Formula; Symmetry; System; Functional; Calculated band gap E_g [eV]
Pd3Bi intermetallic; Pmma, orthorhombic; (100) facet, 7.0 Å thick; DFT-PBEsol; 0.00